Calculated properties

At the r2SCAN molecular dynamics level, one impact of a neutral 5 eV F atom on Br-terminated Si(100)-(2×1) (one Br per dimer atom) (incident along the normal, aimed at a point 0.1 Å from the highest Si atom, on a line that passes 0.77 Å from Br 2.1 Å above the top and 0.10 Å from Si at the top, slab at 0 K, depths below the host's highest atom, negative above it) (remark: one trajectory, not a mean) shows a change in potential energy ΔU at t = 51.2 fs of -0.36 eV, a change in potential energy ΔU at t = 62 fs of -0.20 eV, a change in potential energy ΔU at t = 73.6 fs of 0.16 eV, a change in potential energy ΔU at t = 85.1 fs of -0.17 eV, a change in potential energy ΔU at t = 107.8 fs of 0.35 eV and a change in potential energy ΔU at t = 119.3 fs of 0.60 eV.
At the r2SCAN molecular dynamics level, the recoil ejection of O from the surface of chlorinated monoclinic HfO₂(1̄11) bearing 2.3 terminal Cl/nm² and 6.9 μ-Cl/nm² (kick 50° from the outward normal at a random open azimuth to the O atom, which has 3 O-Hf bonds to the surface and lies 2.20 Å below the highest atom, 1.31 nm² cell at 0 K, one trajectory after a recoil of 14.02 eV) (remark: may be off, as the trajectory didn't conserve energy well) shows a change in potential energy ΔU at t = 91.66 fs of 10.66 eV, a change in potential energy ΔU at t = 111.91 fs of 11.17 eV, a change in potential energy ΔU at t = 131.94 fs of 10.96 eV and a change in potential energy ΔU at t = 152.13 fs of 10.69 eV.
According to r2SCAN molecular dynamics, one impact of a neutral 25 eV Ar atom on β-Si₃N₄(0001) with 6.0 NH₂ and 6.0 NH per nm² and a NH₂-for-Cl exchange density of 6.0 nm⁻² (incident along the normal, aimed at a point 0.1 Å from the highest Si atom, on a line that passes 1.00 Å from Cl 1.7 Å above the top and 0.10 Å from Si 0.1 Å below the top, slab at 0 K, depths below the host's highest atom, negative above it) (remark: one trajectory, not a mean) has a change in potential energy ΔU at t = 37.6 fs of 5.29 eV, a change in potential energy ΔU at t = 49.6 fs of 13.42 eV, a change in potential energy ΔU at t = 112.5 fs of 11.43 eV, a change in potential energy ΔU at t = 156 fs of 10.42 eV, a change in potential energy ΔU at t = 177 fs of 9.18 eV and a change in potential energy ΔU at t = 214.5 fs of 7.82 eV.
According to r2SCAN molecular dynamics, one impact of a neutral 50 eV Ar atom on hydroxylated α-Al2O3(0001), with 15.3 bridging OH per nm² (incident along the normal, on a line that passes 1.44 Å from H 0.8 Å above the top and 0.95 Å from O at the top, slab at 0 K, depths below the host's highest atom, negative above it) (remark: the total energy wasn't well conserved; one trajectory, not a mean) has a change in potential energy ΔU at t = 25.1 fs of 16.50 eV, a change in potential energy ΔU at t = 32 fs of 18.78 eV, a change in potential energy ΔU at t = 114.1 fs of 26.79 eV, a change in potential energy ΔU at t = 177.3 fs of 21.45 eV, a change in potential energy ΔU at t = 211.5 fs of 19.17 eV and a change in potential energy ΔU at t = 260.9 fs of 16.70 eV.
According to r2SCAN molecular dynamics, one impact of a neutral 25 eV He atom on clean W(100) (incident along the normal, on a line that passes 1.63 Å from W at the top and 1.06 Å from W 1.5 Å below the top, slab at 0 K, depths below the host's highest atom, negative above it) (remark: one trajectory, not a mean) has a change in potential energy ΔU at t = 0.4 fs of 0.04 eV, a change in potential energy ΔU at t = 2.3 fs of 0.16 eV, a change in potential energy ΔU at t = 4.1 fs of 0.46 eV, a change in potential energy ΔU at t = 6 fs of 1.17 eV, a change in potential energy ΔU at t = 8 fs of 2.72 eV and a change in potential energy ΔU at t = 10 fs of 4.70 eV.
According to r2SCAN molecular dynamics, the recoil ejection of GaF2 from the surface of OH-terminated a-InGaZnO₄, reconstructed, then dosed with HF at 6.9 nm⁻² (kick along the outward normal to the group GaF2 as a whole, which has 2 Ga-O bonds to the surface and whose Ga lies 1.08 Å below the highest atom, 1.16 nm² cell at 0 K, one trajectory after a recoil of 11.92 eV) (remark: a learned potential made the glass) has a change in potential energy ΔU at t = 11.8 fs of 1.41 eV, a change in potential energy ΔU at t = 23.8 fs of 3.30 eV, a change in potential energy ΔU at t = 38.8 fs of 5.43 eV, a change in potential energy ΔU at t = 56.8 fs of 6.98 eV, a change in potential energy ΔU at t = 82.3 fs of 8.34 eV and a change in potential energy ΔU at t = 113.8 fs of 8.96 eV.